Simulation summary

At the RPBE level, Mg in the fcc-Cu Σ9(111)/(-1-15)[1-10] asymmetric tilt GB (solute concentration at the boundary of 1 atom/1.00 nm²) (remark: the same calculation in r2SCAN missed its lab check) shows an impurity segregation energy from substitutional solution in bulk copper, energetically most favourable site (negative if bound) of -0.40 eV.